At the MACE-MPA-0 (machine-learned potential) level, the (100) surface of V5W2Cr [I4/mmm] (10.6 Å film) shows a surface energy of 2.68 J/m². At the DFT-PBEsol level, the tetragonal YCoRuGe2(100) surface [I-4m2] (4.0 Å film) shows a surface energy of 1.83 J/m². According to rev-vdW-DF2, the trigonal TaNbCN(11-20) surface [P3m1] (6.0 Å film) (remark: doubtful: it includes the strain energy of another functional's geometry) has a surface energy of 3.14 J/m². According to DFT (LDA), the beta-AgGaO2(100) surface (10.9 Å film) (remark: doubtful: it includes the strain energy of another functional's geometry) has a surface energy of 1.13 J/m². According to DFT-PBEsol, the orthorhombic Ni2GaGe2(100) surface [Pmmn] (8.0 Å film) has a surface energy of 0.97 J/m². At the DFT-PBEsol level, the rhombohedral BaSrTe2(11-20) surface [R3m] (9.4 Å film) shows a surface energy of 0.53 J/m². At the BEEF-vdW level, the tetragonal TiNbMoZn(110) surface [P4mm] (6.9 Å film) (remark: doubtful: it includes the strain energy of another functional's geometry) shows a surface energy of 2.13 J/m². According to MS0, the cubic Ra2CaSeO6(110) surface [Fm-3m] (11.7 Å film) (remark: doubtful: it includes the strain energy of another functional's geometry) has a surface energy of 1.16 J/m². At the EAM (force field) level, the tetragonal FeCo4(100) surface [I4/m] (9.4 Å film) shows a surface energy of 2.14 J/m². According to r2SCAN+rVV10, the tetragonal Rh8Co(110) surface [I4/mmm] (11.3 Å film) (remark: not the ground state; doubtful: it includes the strain energy of another functional's geometry) has a surface energy of 2.85 J/m². According to PET-OMat-S (machine-learned potential), the (110) surface of CsCl-type CaPd [Pm-3m] (9.8 Å film) has a surface energy of 0.63 J/m². At the r2SCAN+rVV10 level, the monoclinic Ni3Te2Se4(010) surface [C2/m] (3.7 Å film) (remark: doubtful: it includes the strain energy of another functional's geometry) shows a surface energy of 0.65 J/m². At the PET-OMat-S (machine-learned potential) level, the (010) surface of HfZrCoSi2 [C2/m] (7.7 Å film) shows a surface energy of 2.25 J/m². According to PET-OMat-S (machine-learned potential), the (001) surface of BaCa2Sn [Cmcm] (9.0 Å film) has a surface energy of 0.41 J/m². According to DFT-PBEsol, the tetragonal Ta3Mo(001) surface [P4/nmm] (13.0 Å film) has a surface energy of 3.00 J/m². At the r2SCAN+rVV10+SOC level, the (11-20) surface of NiTe [R3m] (15.5 Å film) (remark: doubtful: it includes the strain energy of another functional's geometry) shows a surface energy of 0.73 J/m². At the DFT (r2SCAN) level, the orthorhombic Mg2Au3Cu(010) surface [Cmmm] (13.4 Å film) shows a surface energy of 0.99 J/m². According to HISS, the (10-10) surface of LaAg3Sb2 [P-3m1] (16.0 Å film) (remark: doubtful: it includes the strain energy of another functional's geometry) has a surface energy of 0.79 J/m². According to WC, the (001) surface of Rb [I4/mmm] (5.3 Å film) has a surface energy of 0.23 J/m². According to PET-MAD-S 1.6 (machine-learned potential), the tetragonal Sc2RuPd(110) surface [P4/mmm] (9.1 Å film) has a surface energy of 1.84 J/m². According to DFT (r2SCAN), the rhombohedral Ga4BP5(11-20) surface [R3m] (3.7 Å film) has a surface energy of 0.57 J/m². At the r2SCAN+D3(BJ) level, the (110) surface of SrCaAg [C2/m] (12.1 Å film) shows a surface energy of 0.73 J/m². According to r2SCAN+rVV10, the trigonal ZnIr2Sn2(11-20) surface [P-3m1] (8.7 Å film) has a surface energy of 1.45 J/m². According to BEEF-vdW, the (11-20) surface of Ni3Cu [R-3m] (6.2 Å film) (remark: doubtful: it includes the strain energy of another functional's geometry) has a surface energy of 2.05 J/m².